gas-phase reaction WHBr4 + H2 → WH2Br3 + HBr
functional: PW6B95-D3(BJ)//ωB97X-D3(BJ)
remark: the same calculation in ωB97M-V missed its lab check on transition metals' reaction enthalpies; strong spin-orbit coupling is left out
enthalpy change from reactants to products at 298 K: 80.5 kJ/mol